Q: What does HSE06 give for hexagonal KYbSe2 (P63/mmc)?
A: The hole mass (harmonic mean over directions) is 0.483 m_e.

Task: estimate the PBEsol result for trigonal SnPbMg2Se2Te2 (P3m1) (2/2 superlattice).
Answer: hole mass (harmonic mean over directions) 0.718 m_e

Q: What does r2SCAN give for monoclinic Pt2Ge2TeSe (P21) (4/4 superlattice) (remark: doubtful)?
A: The hole mass (harmonic mean over directions) is 0.256 m_e.

Task: estimate the PBEsol result for trigonal Ag2AlGaO4 (P-3m1) (3/3 superlattice).
Answer: hole mass (harmonic mean over directions) 0.909 m_e, shear modulus (Hill average) 56.00 GPa, Young's modulus (Hill average) 150.8 GPa and Poisson's ratio (Hill average) 0.346

Q: What does PBEsol give for monoclinic Sc2InAlN4 (Pm) (remark: doubtful)?
A: The hole mass (harmonic mean over directions) is 1.002 m_e.

Task: estimate the PBEsol result for monoclinic Cu2AlGaTe4 (Pc) (2/2 superlattice).
Answer: hole mass (harmonic mean over directions) 0.170 m_e

Task: estimate the PBEsol result for trigonal ordered Sr0.5Ca0.5O (P-3m1) (3/3 superlattice).
Answer: hole mass (harmonic mean over directions) 1.012 m_e, shear modulus (Hill average) 66.91 GPa, Young's modulus (Hill average) 165.0 GPa, Poisson's ratio (Hill average) 0.233, longitudinal speed of sound in a polycrystal 6.645 km/s and transverse speed of sound in a polycrystal 3.921 km/s

Q: What does r²SCAN+D3(BJ) give for rhombohedral CdCN2 (R-3m) (remark: doubtful)?
A: The hole mass (harmonic mean over directions) is 0.722 m_e.